Task: estimate the HSE06+D3(BJ) result for Bi3SbTe6 (space group Pm) (remark: doubtful: it includes the strain energy of another functional's geometry).
Answer: energy of mixing from Sb2Te3 and Bi2Te3 in the R-3m structure 1.335 meV/atom

Q: What does TPSSh give for BiSbTe3 (space group P2/m) (remark: doubtful: it includes the strain energy of another functional's geometry)?
A: The energy of mixing from Sb2Te3 and Bi2Te3 in the R-3m structure is 1.765 meV/atom.